Calculated properties

At the ωB97X-D3(BJ) level, HfF$_{4}$ + SiCl$_{4}$ → HfClF$_{3}$ + SiCl$_{3}$F (gas-phase ligand exchange) shows a length of the reacting Hf–F bond in the first reactant of 1.90 Å, a Mayer bond order (MBO) of the reactive Hf–F bond in the first reactant of 0.98, an atomic charge of Hf in the first reactant from Hirshfeld population analysis of 1.07 e, a Si–Cl interatomic distance for the bond undergoing reaction in the second reactant of 2.02 Å, a Mayer bond order of the reacting Si-Cl bond in the second reactant of 1.25 and a Hirshfeld charge on Si in the second reactant of 0.34 e.